Computed values

InGa3Se3S (space group P3m1), at 2 GPa by PBE+D3(BJ) (remark: without LO-TO splitting) → top optical phonon 324 cm-1